Computed values

When the (101) surface of AuCuIn4 (P4/mmm, No. 123) (3.7 Å thin film) is calculated with hybrid DFT (HSE06) (remark: doubtful), the work function is 3.95 eV.

When a (10-10) film of Mn3Cu4Ge2 (about 12 Å thick (on the ordered crystal's own axes), with Au for the outermost Cu) is calculated with DFT (r2SCAN), the magnetic moment is 1.23 μB per atom.

We ran hybrid DFT (HSE06) on the (001) surface of Pd2In (Pnma, No. 62) (8.2 Å thin film) and found that its density of states within about 0.2 eV of the Fermi level is 0.286 states/eV per atom.

We ran PBEsol+DMFT on Y3Fe4Ga4 (I-43m, No. 217) and found that its largest lasting moment of a d shell in the paramagnet is 0.664 μB, its largest instantaneous moment of a d shell is 1.885 μB and its mass enhancement of the quasiparticles is 1.533.

When ordered K0.5Na0.5CuTe (P-3m1, No. 164) is calculated with DFT (LDA), the hole mass (harmonic mean over directions) is 0.154 m_e.

When BiGaSnTe (R3m) is calculated with r2SCAN+D3(BJ), the density of states within about 0.2 eV of the Fermi level is 0.056 states/eV per atom.

When the (001) surface of silver nickelate (C2/c, No. 15) (9.9 Å thin film) is calculated with DFT-PBEsol, the density of states within about 0.2 eV of the Fermi level is 0.347 states/eV per atom, the spin polarisation near the Fermi level is 29.65 % and the largest spin moment on one atom is 0.684 μB.

When As substituting for S in Ag2Al2STe3 (C2) (1 in 4) is calculated with DFT (r2SCAN), the calculated widest gap near the Fermi level is 1.287 eV and the calculated gap between filled and empty levels is 0.152 eV.

We ran HISS on a S-on-O substitution (SO) (site 3 of 6) in BaLaZnNbO6 (P1, No. 1) (on 1 of 24 sublattice sites) and found that its calculated widest gap near the Fermi level is 5.067 eV and its calculated gap between filled and empty levels is 5.067 eV.

When a Ca-on-Y substitution (CaY) (13-fold site) in MgY2 (P4/mmm, No. 123) (on 1 of 16 sublattice sites) is calculated with DFT (r2SCAN), the substitution energy is 0.29 eV.

We ran hybrid DFT (HSE06) on a Si-on-Ga substitution (SiGa) in Cu2MnGaSe4 (I-42m, No. 121) (on 1 of 4 sublattice sites) and found that its net spin moment of the cell is 17 μB and its largest spin moment on one atom is 4.357 μB.

When the (11-20) surface of InAl2P2Sb (P3m1, No. 156) (6.1 Å thin film) is calculated with DFT (LDA), the electron affinity is 4.95 eV.

We ran hybrid DFT (HSE06) on ErMn2Ge2 (I4/mmm) and found that its density of states within about 0.2 eV of the Fermi level is 0.862 states/eV per atom, its spin polarisation near the Fermi level is -70.08 % and its largest spin moment on one atom is 3.694 μB. When it is measured, the ordered moment is 7.7 μB (for Er).

When a Si-on-P substitution (SiP) in CsPO2H2 (Pnma, No. 62) (on 1 of 8 sublattice sites) is calculated with r2SCAN+rVV10, the substitution energy is 2.26 eV.

When a neutral Cr vacancy defect (VCr) (8-fold site) in Cr3Al4 (I4/mmm, No. 139) (35-atom simulation cell) is calculated with rVV10, the density of states within about 0.4 eV of the Fermi level is 0.653 states/eV per atom, the spin polarisation near the Fermi level is -0.64 %, the net spin moment of the cell is 7.475 μB and the largest spin moment on one atom is 1.822 μB.

When a neutral Cd vacancy defect (VCd) (site 2 of 2) in ordered Cd0.8Zn0.2Te (I-4m2, No. 119) (pure-element reservoirs, 30-atom supercell) is calculated with DFT (r2SCAN), the formation energy is 2.98 eV.

When the (110) surface of Sc4HfPd5 (P4/mmm, No. 123) (9.2 Å thin film) is calculated with HSEsol, the work function is 3.62 eV.

We ran GAM on the neutral H interstitial (H_i) in Zr8C4O3 (C2/m, No. 12) (pure-element reservoirs, 30-atom supercell) (remark: doubtful: it includes the strain energy of another functional's geometry) and found that its formation energy is -0.14 eV.

We ran DFT (r2SCAN) on a Hf-on-Ti substitution (HfTi) in ScTiIr (P31m, No. 157) (on 1 of 9 sublattice sites) and found that its substitution energy is 0.11 eV.

When the (010) surface of Ag2CdSiS3Te (Cm, No. 8) (11.8 Å thin film) is calculated with hybrid DFT (HSE06), the calculated band gap is 2.32 eV.

When PtCd2Ag2 (Cm, No. 8) is calculated with hybrid DFT (HSE06), the volume is 18.0 Å³ per atom.

We ran TASK on the (100) surface of NaLiTe (Pnma, No. 62) (11.4 Å thin film) and found that its ionization energy is 5.61 eV.

When the (100) surface of ordered Cd0.2Zn0.8S0.2Se0.8 (I-4m2, No. 119) (6.0 Å thin film) is calculated with HSE12, the calculated band gap is 2.87 eV.

When the (100) surface of LaBiTe (Pnma, No. 62) (16.0 Å thin film) is calculated with r2SCAN+SOC, the work function is 4.37 eV.